DFT results

Task: estimate the SevenNet-0 (machine-learned potential) result for La2CrMoO8 [C2].
Answer: average volume per atom 13.9 Å^3/atom

Task: estimate the hybrid DFT (HSE06) result for CsSnH [Ama2].
Answer: lowest Γ-point phonon frequency excluding acoustic modes (imaginary reported as negative) 32.03 cm⁻¹